At the SOGGA level, KCuO (space group I4/mmm, tetragonal) (remark: without LO-TO splitting) shows a top zone-centre optical mode of 612 cm⁻¹. At the hybrid DFT (HSE06) level, cubic RbBH₄ (space group F4̄3m, cubic) shows a volume of 14.1 Å^3/atom.